DFT results

With optB86b-vdW, we obtain for TlCaI3 (space group Cmcm) a formation energy of -1.3 eV atom⁻¹. Calculations on CuHgSeCl (space group Pbam, orthorhombic) with r²SCAN+D4 yield a formation energy of -0.5 eV atom⁻¹. With r2SCAN, we obtain for Cu$_2$CoRhO$_4$ (space group P2/m, monoclinic) a computed min. direct gap of 1.01 eV. Calculations on CsY(CN$_2$)F$_2$ (space group P4/nmm, tetragonal) with r2SCAN yield a formation energy of -2.2 eV atom⁻¹. With PBEsol, we obtain for C15 TaV$_2$ a computed bandgap energy of 0.0 eV. In experiments on it, the band gap is 0 eV (C-15, a metal, no gap). Calculations on RhAuZn$_2$ (space group P4/mmm, tetragonal) with r2SCAN yield a magnetic moment of 0.0 Bohr magnetons per atom. With r²SCAN+rVV10, we obtain for 2H-CdI$_2$ a formation energy of -0.7 eV atom⁻¹. Measurements on it find a formation enthalpy of -48 kcal/mol (CdI2 type, 298 K). With PBE, we obtain for Ti$_2$Re (space group P$\bar{3}$m1, trigonal) a formation energy of -0.3 eV atom⁻¹.